According to rev-vdW-DF2, the reaction Ni(EtCp)* + H* → Ni* + EtCpH* on Al-terminated NiAl(100) (EtCpH: 1-ethylcyclopentadiene) (remark: this method puts whole depositions too far uphill) has a ΔrE for separately adsorbed species of 0.19 eV.
According to r2SCAN+rVV10, the reaction B2H6(g) → BH3* + BH3(g) (dissociative adsorption) at two neighbouring rebonded atoms at a step's foot (bare Si and bare Si) on stepped Si(001)-(2×1) with rebonded SB steps, H-terminated except at the reaction site (4.73 nm² surface cell) (remark: not checked against measurements; other bonds change too) has a reaction energy ΔE, separated reactants → separated products of -0.27 eV.
According to r2SCAN+rVV10//rev-vdW-DF2, the reaction Ir(cod)* → Ir(cyclo[CH2CH2CHCHCH2CHCHCH])* + H* on Ir(100) (cod: 1,5-cyclooctadiene) (remark: this method puts whole depositions too far uphill) has a ΔrE for separately adsorbed species of -0.19 eV.
At the r2SCAN on r2SCAN+rVV10 geometries level, the reaction Ta-O + CH3OH → Ta-OCH3 + H-O of one molecule with one Ta-O bond in a-Ta2O5 (for cleavage of one 1.9 Å bond selected for a low transition-state energy, where the attacked Ta has 6 O neighbors and the departing O has 2 Ta neighbors, with an Ta–O–Ta angle of 130°) (remark: the same calculation in r2SCAN+rVV10 missed its lab check on reaction energies; a learned potential made the glass; other bonds change too; the search is unsure in glasses with a metal; the attacked bond doesn't fully break) shows a ΔEr with respect to the isolated gas molecule and the empty glass host (exothermic if < 0) of -0.12 eV.
According to r2SCAN+rVV10//rev-vdW-DF2, CH3O(ads) → CH3(ads) + O(ads) on CoSi2(110) with mixed Co/Si termination (remark: not checked against measurements) has a ΔrE for separately adsorbed species of -1.09 eV.
According to RPBE//r2SCAN+rVV10, the reaction SiH2Cl* → SiH2* + Cl* (further dissociation; following SiH2Cl2 → SiH2Cl* + Cl*; the grafted Si is bonded to one Al of the surface) on unpassivated Al(111) surface (1.10 nm² surface cell) (remark: not checked against measurements) has an energy of the products relative to the reactants of 0.23 eV.
According to optB88-vdW//rev-vdW-DF2, the reaction Pt(CH3)2(cod)* → Pt(cyclo[CH2CH2CHCHCH2CHCHCH])(CH3)2* + H* on Pt(111) (cod: 1,5-cyclooctadiene) (remark: this method puts whole depositions too far uphill; an adsorbate's ring lies on the surface, and has nearly left its metal) has a ΔrE for separately adsorbed species of -0.33 eV.
According to optB88-vdW//rev-vdW-DF2, C2H5(ads) → CH3CH(ads) + H(ads) on HfN(100) with mixed Hf/N termination (remark: not checked against measurements) has a ΔrE for separately adsorbed species of 0.74 eV.
At the r2SCAN+rVV10//rev-vdW-DF2 level, the surface reaction CCO_ads → CO_ads + C_ads over Rh(100) (remark: not checked against measurements) shows a ΔrE for separately adsorbed species of -1.26 eV.
At the r2SCAN+rVV10//rev-vdW-DF2 level, the reaction Ta(CH3O)(NH2)* → Ta(NH2)* + CH3O* on N-terminated ε-TaN(10-11) (remark: this method puts whole depositions too far uphill) shows a ΔrE for separately adsorbed species of 0.17 eV.
According to rev-vdW-DF2, hydrogen loss from adsorbed SiH3CH3 (SiH3CH3* → SiH2CH3* + H*) on the Ni/Si-terminated NiSi(010) slab with bulk axes b < a < c (remark: not checked against measurements; a bond is so stretched that an adsorbate may be little more than its pieces) has a ΔrE for separately adsorbed species of -0.72 eV.
According to HSE06-D3(BJ)//r2SCAN+rVV10, the reaction Br* + H* → HBr(g) (recombinative desorption) at the two atoms of the upper terrace's last dimer (Si-Br and Ge-H) on stepped Si(001)-(2×1) with rebonded SB steps, H-terminated except at the reaction site (4.73 nm² surface cell) (remark: not checked against measurements) has an energy of reaction to the separated products of 2.72 eV.
According to rev-vdW-DF2, the reaction NiO(iPr-dad)* → NiO* + iPr-dad* on Ni(111) (iPr-dad: 1,4-diisopropyl-1,4-diazabutadiene) (remark: this method puts whole depositions too far uphill) has a ΔrE for separately adsorbed species of 0.82 eV.
According to r2SCAN+rVV10, the reaction O-H* + O-HfCl3* → (O)2HfCl2* + HCl (later ligand exchange; following O-H* + HfCl4 → O-HfCl3* + HCl; the grafted Hf is bonded to one O and one OH of the surface) on a-HfO2 surface, OH coverage 6.7 nm⁻² (1.19 nm² surface cell) (remark: not checked against measurements; may be largely strain; one patch of a glass that a learned potential made) has an energy of reaction to the separated products of 1.18 eV, a ΔEr to the adsorbed product state, prior to desorption of 0.73 eV and a desorption energy E_des (gaseous product) of 0.46 eV.
At the r2SCAN+rVV10//rev-vdW-DF2 level, Ni(CH3N(CH2)CH2CH2N(CH3)CH3)Cl2(ad) → NiCl2(ad) + CH3N(CH2)CH2CH2N(CH3)CH3(ad) on Ni2Al3(10-11) (Al-terminated) (remark: this method puts whole depositions too far uphill) shows a ΔrE for separately adsorbed species of -0.45 eV.
According to optB88-vdW//rev-vdW-DF2, adsorbed CH2NC splitting into adsorbed CH2 and CN on the C54-TiSi2(131) slab (Si/Ti-terminated, axes a < b < c) (remark: not checked against measurements) has a ΔrE for separately adsorbed species of -0.74 eV.